Formula & Space group & Case & Method & Electron affinity [eV] \\
\hline
Si$_2$GeN$_4$ (010) surface & P2$_1$/m, no. 11 & t$_{film}$ = 5.9 Å & PBEsol & 4.55 \\
Sc$_4$AlGaN$_6$ (010) surface & C2/m, no. 12 & t$_{film}$ = 13.8 Å & vdW-DF-cx & 2.41 \\